First-principles data

| Crystal | System | Method | Remark | Result |
|---|---|---|---|---|
| clean (111) facet of Cu | reaction C12H28NSi* → CH2* + C11H26NSi* at a full inhibitor layer of (dimethylamino)dimethyl(octyl)silane (bound by SiMe2(nOct)(NMe2) → SiC12H28N* + ½ H2; 1.3 per nm²), surface cell area 1.48 nm² | RPBE//r2SCAN+rVV10 | r2SCAN+rVV10 missed its lab check on layers' densities and losses; counts from a higher form of the layer; the products may lie far above their lowest places | reaction energy (to the adsorbed products) 1.02 eV |
| aminated (001) facet of monoclinic HfO2 with bridge sites occupied by NH2 at 3.8 groups/nm² and OH at 3.8 groups/nm² | reaction O-H* + HfCl4 → O-HfCl3* + HCl at a full inhibitor layer of butanethiol (bound by BuSH + NH2* → C4H9S* + NH3; 3.8 per nm²), surface cell area 1.06 nm² | optB88-vdW//r2SCAN+rVV10 | not checked against measurements; other bonds change too; the slab has a lower form | reaction energy (from the separated reactants to the separated products) -0.20 eV |
| clean TiN (100) facet | reaction MoO2Cl2 → MoO2Cl* + Cl* at a full inhibitor layer of 1,2-ethanedithiol (bound by ethanedithiol → C2H5S2* + ½ H2; 3.4 per nm²), surface cell area 1.78 nm² | r2SCAN+rVV10 | not checked against measurements; the inhibitors move aside, over an unknown barrier; the reference layer relaxed to a lower form | reaction energy (from the separated reactants to the adsorbed products) -1.58 eV |
| pristine NiSi(010) in the Pnma setting, where b is the smallest lattice parameter | reaction C5H14NSi* → CH2* + C4H12NSi* at a full inhibitor layer of (dimethylamino)trimethylsilane (bound by SiMe3(NMe2) → SiC5H14N* + ½ H2; 0.9 per nm²), surface cell area 1.13 nm² | optB88-vdW//r2SCAN+rVV10 | r2SCAN+rVV10 missed its lab check on layers' densities and losses; the products may lie far above their lowest places; the slab has a lower form | reaction energy (to the adsorbed products) 0.98 eV |
| clean (0001) facet of Ru | reaction MoO2(acac)2 → MoO(acac)2* + O* (MoO2(acac)2 = bis(acetylacetonato)dioxomolybdenum), surface cell area 1.57 nm² | rev-vdW-DF2//r2SCAN+rVV10 | not checked against measurements; other bonds change too | reaction energy (from the separated reactants to the adsorbed products) -3.26 eV |
| clean (0001) facet of Co | reaction C4H10O3P* → C4H10O2P* + O* at a full inhibitor layer of butylphosphonic acid (bound by BuPO3H2 → PC4H10O3* + ½ H2; 5.4 per nm²), surface cell area 1.47 nm² | rev-vdW-DF2//r2SCAN+rVV10 | r2SCAN+rVV10 missed its lab check on layers' densities and losses; the products may lie far above their lowest places | reaction energy (to the adsorbed products) 1.40 eV |
| a-Si3N4 surface bearing 4.3 NH2 groups and 4.3 NH groups per nm² | reaction N-H* + Co(iPr-amd)2 → N-Co(iPr-amd)* + HiPr-amd (Co(iPr-amd)2 = bis(N,N'-diisopropylacetamidinato)cobalt), surface cell area 2.33 nm² | r2SCAN+rVV10 | not checked against measurements; its edge-sharing tetrahedra may be unusually reactive; one patch of a glass that a learned potential made; the slab has a lower form | reaction energy (from the separated reactants to the adsorbed products) -1.22 eV; reaction energy (from the separated reactants to the separated products) -0.15 eV; reaction energy (from the separated reactants to the separated products, with the surface annealed) -0.27 eV; desorption energy of the gaseous product 1.07 eV |
| clean (111) facet of Pt | reaction Ru(tmm)(CO)3 → Ru(tmm)(CO)2* + CO* (Ru(tmm)(CO)3 = tricarbonyl(trimethylenemethane)ruthenium) at a full inhibitor layer of acetic acid (bound by AcOH → C2H3O2* + ½ H2; 7.2 per nm²), less one molecule per cell,, surface cell area 1.67 nm² | optB88-vdW//r2SCAN+rVV10 | not checked against measurements; a spectator ligand has slipped on or left its metal; a surface atom is drawn up, over an unknown barrier; includes a rearrangement of the surface; the inhibitors move aside, over an unknown barrier | reaction energy (from the separated reactants to the adsorbed products) 1.52 eV |
| a-SiO2 slab with 4.1 surface OH per nm² | reaction Ru(tmm)(CO)3 → Ru(tmm)(CO)2* + CO (Ru(tmm)(CO)3 = tricarbonyl(trimethylenemethane)ruthenium) at a full inhibitor layer of phenylphosphonic acid (bound by PhPO3H2 + OH* → PC6H6O3* + H2O; 3.4 per nm²), less one molecule per cell,, surface cell area 1.45 nm² | ωB97M-V//r2SCAN+rVV10 | not checked against measurements; one patch of a glass that a learned potential made; the slab has a lower form | reaction energy (from the separated reactants to the adsorbed products) 1.45 eV |
| OH-terminated hexagonal La2O3(0001) at a coverage of 10.0 OH nm⁻² | reaction Ru(tmm)(CO)3 → RuC7H6O3* (in which the surface's O-H bond parts; Ru(tmm)(CO)3 = tricarbonyl(trimethylenemethane)ruthenium), surface cell area 1.20 nm² | r2SCAN+rVV10 | not checked against measurements; the slab has a lower form; the surface has many forms, and lower ones may exist | reaction energy (from the separated reactants to the adsorbed products) -1.27 eV |
| clean (110) facet of W | reaction WF6 → WF5* + F*, surface cell area 1.13 nm² | optB88-vdW//r2SCAN+rVV10 | not checked against measurements | reaction energy (from the separated reactants to the adsorbed products) -3.06 eV |
| bare cubic TaN(100), distorted | reaction MoO2Cl2 → MoOCl2* + O* at a full inhibitor layer of aniline (bound by aniline → C6H6N* + ½ H2; 3.9 per nm²), 1.54 nm² cell | r2SCAN+rVV10 | not checked against measurements; its electronic state is in doubt; other bonds change too; the ideal slab's distortion is peculiar to this cell | reaction energy (from the separated reactants to the adsorbed products) -3.58 eV |
| H/Ge(100)-(2×1) at one H per dimer atom | reaction Ge-H* + Si2H6 → Ge-SiH2(SiH3)* + H2, surface cell area 1.28 nm² | ωB97M-V//r2SCAN+rVV10 | not checked against measurements; other bonds change too | reaction energy (from the separated reactants to the adsorbed products) -0.47 eV; reaction energy (from the separated reactants to the separated products) -0.40 eV; desorption energy of the gaseous product 0.07 eV |
| amorphous WO3 with 4.1 OH per nm² (a model of tungsten's native oxide) | reaction O-[C6H11]* + Hf(NMe2)4 → O-Hf(NMe2)3* + [C6H11]NMe2 (Hf(NMe2)4 = tetrakis(dimethylamido)hafnium) at a full inhibitor layer of 3-hexyne (bound by hexyne + H* → C6H11*; 2.7 per nm²), less one molecule per cell,, 1.46 nm² cell | HSE06-D3(BJ)//r2SCAN+rVV10 | not checked against measurements; its electronic state is in doubt; one patch of a glass that a learned potential made | reaction energy (from the separated reactants to the adsorbed products) -2.09 eV |
| amorphous TiO2 with 4.1 OH per nm², carrying the product of O-H* + RuCpEt(CO)2 → O-Ru(C5H5)(CO)2* + C2H6 | reaction Ru(C5H5)(CO)2* + H2 → RuH(C5H5)(CO)2* + H* (with that H on an atom that held the fragment), 1.46 nm² cell | rev-vdW-DF2//r2SCAN+rVV10 | not checked against measurements; a product has no bond to the surface, and might desorb; one patch of a glass that a learned potential made; other bonds change too | reaction energy (from the separated reactants to the adsorbed products) -0.50 eV |
| OH/H-terminated Si(100)-(2×1) (one of each per dimer, all OH on the same side of the dimer row) | reaction O-H* + HfCl4 → O-HfCl3* + HCl at a full inhibitor layer of (dimethylamino)trimethylsilane (bound by SiMe3(NMe2) + H* → SiC3H9* + C2H7N; 3.4 per nm²), less one molecule per cell,, surface cell area 1.18 nm² | r2SCAN+rVV10 | not checked against measurements | reaction energy (from the separated reactants to the separated products) -0.41 eV |
| hydrogen-passivated Si0.5Ge0.5(100)-(2×1) surface with a single H on every dimer atom | reaction Si-H* + RuCp2 → Si-Ru(C5H5)* + CpH (with further changes of bonds; RuCp2 = bis(cyclopentadienyl)ruthenium), surface cell area 1.22 nm² | rev-vdW-DF2//r2SCAN+rVV10 | not checked against measurements; one random arrangement of the alloy; the gaseous product is hardly bound there | reaction energy (from the separated reactants to the adsorbed products) 1.00 eV |
| OH-terminated wz-CoO(0001), 5.7 bridge-bonded OH per nm², a model for cobalt's native oxide | reaction C3H9OSi* + H2O → C3H10OSi + OH* at a full inhibitor layer of (dimethylamino)trimethylsilane (bound by SiMe3(NMe2) + H* → SiC3H9* + C2H7N; 2.8 per nm²), surface cell area 1.40 nm² | optB88-vdW//r2SCAN+rVV10 | r2SCAN+rVV10 missed its lab check on layers' densities and losses; this method nearly closes the oxide's gap | reaction energy (from the separated reactants to the adsorbed products) -0.17 eV; reaction energy (from the separated reactants to the separated products) 0.92 eV; reaction energy (from the separated reactants to the separated products, with the surface annealed) 0.80 eV; desorption energy of the gaseous product 1.08 eV |
| bare NiAl(110) | reaction MoO2Cl2 → MoOCl2* + O* at a full inhibitor layer of aniline (bound by aniline → C6H6N* + ½ H2; 4.3 per nm²), 0.92 nm² cell | r2SCAN+rVV10 | not checked against measurements; the inhibitors move aside, over an unknown barrier | reaction energy (from the separated reactants to the adsorbed products) -1.61 eV |
| bare C54-phase TiSi2(001) | reaction HfCp(OMe)3 → Hf(C5H5)(OMe)2* + OMe* (HfCp(OMe)3 = (cyclopentadienyl)trimethoxohafnium), surface cell area 1.57 nm² | optB88-vdW//r2SCAN+rVV10 | not checked against measurements; other bonds change too; the slab has a lower form | reaction energy (from the separated reactants to the adsorbed products) -3.37 eV |
| (110)-oriented Mo with a (2×1) superstructure of O in threefold hollows (one O per two surface Mo atoms) | reaction MoO2Cl2 → MoO2Cl* + Cl* at a full inhibitor layer of aniline (bound by aniline → C6H6N* + ½ H2; 3.9 per nm²), surface cell area 1.82 nm² | r2SCAN+rVV10 | not checked against measurements; the inhibitors move aside, over an unknown barrier | reaction energy (from the separated reactants to the adsorbed products) -0.02 eV |
| disordered RuO2/Ru(0001) with 3.8 OH nm⁻², a stand-in for ruthenium's native oxide | reaction O-H* + Ru(EtCp)2 → O-Ru(EtCp)* + EtCpH (Ru(EtCp)2 = bis(ethylcyclopentadienyl)ruthenium) at a full inhibitor layer of acetylacetone (enol) (bound by Hacac + OH* → C5H7O2* + H2O; 2.5 per nm²), less one molecule per cell,, surface cell area 1.57 nm² | optB88-vdW//r2SCAN+rVV10 | not checked against measurements; its electronic state is in doubt; one patch of a glass that a learned potential made | reaction energy (from the separated reactants to the adsorbed products) 0.05 eV; reaction energy (from the separated reactants to the separated products) 0.63 eV |
| hydroxylated rutile SnO2(110) surface, terminal OH density 4.7 nm⁻² and bridging OH density 4.7 nm⁻² | reaction O-H* + MoOCl4 → O-MoOCl3* + HCl, surface cell area 1.29 nm² | rev-vdW-DF2//r2SCAN+rVV10 | not checked against measurements; other bonds change too; sensitive to the slab's thickness | reaction energy (from the separated reactants to the adsorbed products) -0.50 eV; reaction energy (from the separated reactants to the separated products) -0.06 eV; desorption energy of the gaseous product 0.44 eV |